Simulation summary

According to RPBE on rescaled rev-vdW-DF2 geometries, F in a subsurface interstitial site below the mixed Ru–Si terminated (110) face of RuSi in the CsCl structure (weakest-bound F at 9.6 atoms/nm² (7/cell), most stable site at 2.15–4.3 Å depth, others still adsorbed) (remark: the same calculation in rev-vdW-DF2 missed its lab check on pure metals; reference state: metastable, as a structure with another adatom moved lies lower) has an energy relative to F on the surface of 3.61 eV.
According to rev-vdW-DF2, subsurface F_i in Mo3Si(110) (Si termination) (weakest-bound F at 4.4 atoms/nm² (3/cell), most stable site at 2.15–4.3 Å depth, others still adsorbed) (remark: this method missed its lab check on pure metals) has an energy relative to F on the surface of 5.22 eV.